Calculated properties

When the reaction (O)2Sn(NMe2)2* + H2O → (O)2Sn(NMe2)(OH)* + HNMe2 (co-reactant's ligand exchange; following O-H* + Sn(NMe2)4 → O-Sn(NMe2)3* + HNMe2 and then O-H* + O-Sn(NMe2)3* → (O)2Sn(NMe2)2* + HNMe2; the grafted Sn is bonded to two O of the surface) on OH-covered a-SiO2 with 4.1 OH sites per nm² (1.45 nm² surface cell) is calculated with HSE06-D3(BJ)//r2SCAN+rVV10 with a ωB97M-V cluster correction (remark: r2SCAN+rVV10 missed its lab check on barriers; one patch of a glass that a learned potential made), the activation energy Ea measured from the adsorbed state is 0.57 eV, the barrier height measured from the separated reactants is -0.16 eV, the backward activation energy from the adsorbed product complex is 1.37 eV and the overall Ea (max. rise from any state to a later state, incl. desorption) is 1.49 eV.